First-principles data

Task: estimate the r2SCAN+rVV10 result for Bi2GeS4 in R3m, No. 160.
Answer: compression modulus 36 GPa

Task: estimate the phonons at Γ and the response to a field (r2SCAN) result for pyrite-type CdSe2.
Answer: total (electronic + ionic) dielectric constant passed to AMSET 16.0 and effective polar-mode energy Epo 18 meV

Task: estimate the r²SCAN result for tetragonal double perovskite Ba2YTaO6.
Answer: net magnetic moment μ 0.0 μB/atom

Q: What does r²SCAN give for a (011)-oriented surface of BeRh2O4 in Pnma, No. 62 (remark: may be polar)?
A: The surface formation energy is 2.0 J/m2.

Task: estimate the r2SCAN+rVV10 result for CuGaSnS4 in I-4.
Answer: LTC in the direction of easiest heat flow at 300 K from the phonon Boltzmann equation at the r2SCAN level 11.93 W/(m K)

Q: What does r²SCAN give for Li4MnSn2Se7 in Cc, No. 9?
A: The V/N is 26 Å^3/atom.

Task: estimate the r²SCAN result for a (131)-oriented surface of Hf3SiN in Cmcm, No. 63.
Answer: surface formation energy 2.1 J/m2

Task: estimate the r²SCAN result for LaPd5 in P6/mmm, No. 191.
Answer: ΔEf -0.6 eV atom⁻¹